Simulation summary

Crystal & Symmetry & Case & Method & Shortest Cl–Al separation, defect charge +2 [Å] & Chlorine displacement from the lattice site in the +2 charge state [Å] & Shortest Cl–Al separation, defect charge +1 [Å] & Chlorine displacement from the lattice site in the +1 charge state [Å] & Shortest Cl–Al separation, defect charge 0 [Å] & Chlorine displacement from the lattice site in the 0 charge state [Å] \\
\hline
Al$_{8}$SbAs$_{7}$ & F$\bar{4}$3m, no. 216 & Cl incorporated on the Sb sublattice, ordered alloy & DD-RSH-CAM & 2.63 & 0.03 & 2.50 & 0.23 & 2.51 & 0.28 \\